Computed values

HfO2/Si(001), O atom (bonded to 3 Hf at 2.04 to 2.12 Å; 2.7 Å from the defect's centre; 5.1 Å into the amorphous HfO2 from the interface) at an O vacancy (charge +2; 4.2 Å into the amorphous HfO2 from the interface) in a stack by HSE06 ΔSCF (remark: atoms' shifts narrowly missed their lab check; one small model of the interface; includes a wider rearrangement of the stack; atoms move off their sites; the defect has rebonded away from its first site; not converged with the cell's size) => core-level O 1s binding-energy shift (relative to the same atom without the defect) 0.46 eV
amorphous In-Ga-Zn oxide (In:Ga:Zn = 10:1:1), O atom (neighbours In at 2.15 Å (which has 6 O), In at 2.22 Å (6 O), In at 2.26 Å (6 O), In at 2.34 Å (5 O); 3.87 Å from the defect) at an O vacancy (charge +2; the missing O was bonded to 3 In and 1 Zn; nearest metals In at 2.5 Å, In at 2.5 Å, In at 2.6 Å, Zn at 2.7 Å and In at 3.3 Å) by r2SCAN ΔSCF (remark: not checked against measurements; a learned potential made the glass; without the cell's charged background, about 0.2 eV higher per unit of positive charge) => core-level O 1s binding-energy shift (relative to its element's mean in the defect-free film) 0.01 eV
a-HfO2 on a-In3GaZn2O8, O atom (bonded to 1 H at 0.96 Å, 1 Zn at 2.14 Å and 2 Hf at 2.15 to 2.76 Å; bonded to the added H; 1.0 Å into the amorphous HfO2 from the interface) at interstitial H (charge +1; 0.2 Å into the amorphous HfO2 from the interface) in a stack by r2SCAN ΔSCF on HSE06 geometries (remark: atoms' shifts narrowly missed their lab check; one small model of the interface) => core-level O 1s binding-energy shift (relative to the same atom without the defect) 2.43 eV
amorphous oxide with a metal composition of In:Ga:Zn = 2:2:1, O atom (neighbours Ga at 1.86 Å (which has 4 O), Zn at 2.01 Å (4 O), In at 2.11 Å (6 O)), undefected host, quenched structure no. 2 by r2SCAN ΔSCF (remark: not checked against measurements; a learned potential made the glass) => core-level O 1s binding-energy shift (relative to its element's mean in the defect-free film) -0.30 eV
1.5% biaxially compressed SiO2/Si(001), O atom (bonded to 2 Si at 1.61 to 1.63 Å with an angle of 166°; 1.6 Å from the defect's centre; 0.4 Å into the amorphous SiO2 from the interface) at a Si dangling bond (backed by two Si and one O) (charge 0; spin moment 1 μB; 0.8 Å into the Si from the interface) in a stack by HSE06 ΔSCF (remark: atoms' shifts narrowly missed their lab check; one small model of the interface; the mean of any spin-split line) => core-level O 1s binding-energy shift (relative to the same atom without the defect) -0.02 eV
amorphous SiO2 surface at a coverage of 4.1 OH per nm², O atom (in a molecule with no bond to the surface; bonded to C and Si; accepting an H bond from O) of intact adsorbed (3-aminopropyl)triethoxysilane, adsorbed at an areal density of 0.69/nm² by HSE06 ΔSCF on r2SCAN+rVV10 geometries (remark: not checked against measurements; one small patch, and a learned potential made the glass; the surface is metastable, as it has a lower form) => core-level O 1s binding-energy shift (relative to O bonded to C and Si in gaseous APTES) 0.96 eV
InGaZnO4 (P2/m, No. 10), indium vacancy defect paired with an interstitial hydrogen atom, Ga and Zn ordered in rows, charge -2, on the In site with 6 O at 2.15 to 2.21 Å, atom: O with 1 H at 0.98 Å, 1 Zn at 2.03 Å and 2 In at 2.23 Å, 1.0 Å from the defect by PBEsol ΔSCF on r2SCAN geometries (remark: such values missed their lab check) => core-level O 1s binding-energy shift (relative to the same site in the perfect crystal) 1.06 eV, core-level O 1s binding-energy shift (relative to the mean over O's sites in the perfect crystal) 0.83 eV
SiO2 on Si0.75Ge0.25(001) strained to Si, O atom (bonded to 2 Si at 1.61 Å with an angle of 157°; 3.5 Å from the defect's centre; 2.2 Å into the amorphous SiO2 from the interface) at a Si dangling bond (backed by three Si) with As in place of the Si (charge 0; 0.6 Å into the Si0.75Ge0.25 from the interface) in a stack by HSE06 ΔSCF (remark: atoms' shifts narrowly missed their lab check; one small model of the interface; the alloy is an ordered stand-in) => core-level O 1s binding-energy shift (relative to the same atom without the defect) -0.05 eV
Al2O3 on cation-terminated In0.5Ga0.5As(001), O atom (bonded to 1 Al at 1.82 Å, 1 Ga at 1.91 Å and 1 In at 2.25 Å; 0.8 Å into the amorphous Al2O3 from the interface) in a stack by PBEsol ΔSCF on HSE06 geometries (remark: atoms' shifts narrowly missed their lab check; one small model of the interface; the alloy is an ordered stand-in) => core-level O 1s binding-energy shift (relative to the mean line inside the amorphous Al2O3) -0.48 eV, initial-state part of the O 1s shift (relative to the mean line inside the amorphous Al2O3) 1.00 eV, final-state (screening) part of the O 1s shift (relative to the mean line inside the amorphous Al2O3) -1.48 eV
m-HfO2(001) on a-SiO2, O atom (bonded to 2 Si at 1.63 to 1.64 Å with an angle of 134°; 5.4 Å from the defect's centre; 3.6 Å into the amorphous SiO2 from the interface) at an O vacancy (charge 0; 0.5 Å into the monoclinic HfO2 from the interface) in a stack by HSE06 ΔSCF (remark: atoms' shifts narrowly missed their lab check; one small model of the interface) => core-level O 1s binding-energy shift (relative to the same atom without the defect) -0.26 eV
amorphous In-Zn mixed oxide with a molar In-to-Zn ratio of 5:1, O atom (neighbours In at 2.04 Å (which has 5 O), In at 2.05 Å (5 O), In at 2.09 Å (4 O); 2.63 Å from the defect) at interstitial H (charge -1; as H on metal; nearest metals In at 1.9 Å, In at 2.3 Å, Zn at 2.6 Å, Zn at 2.9 Å and In at 3.2 Å) by LAK ΔSCF on r2SCAN geometries (remark: not checked against measurements; a learned potential made the glass; usually not the lowest form at this charge; without the cell's charged background, about 0.2 eV higher per unit of positive charge) => core-level O 1s binding-energy shift (relative to its element's mean in the defect-free film) -0.32 eV
a-Al2O3 on a-InGaZnO4, O atom (bonded to 1 H at 0.99 Å, 1 Zn at 2.04 Å and 2 In at 2.22 to 2.30 Å; bonded to the added H; 2.9 Å into the amorphous InGaZnO4 from the interface) at an O vacancy with added NH (charge +2; 1.4 Å into the amorphous InGaZnO4 from the interface) in a stack by PBEsol ΔSCF on HSE06 geometries (remark: atoms' shifts narrowly missed their lab check; one small model of the interface; includes a wider rearrangement of the stack; the passivant doesn't stay bonded at the defect) => core-level O 1s binding-energy shift (relative to the mean line inside the amorphous InGaZnO4 without the defect) 1.31 eV, initial-state part of the O 1s shift (relative to the mean line inside the amorphous InGaZnO4 without the defect) 0.72 eV, final-state (screening) part of the O 1s shift (relative to the mean line inside the amorphous InGaZnO4 without the defect) 0.59 eV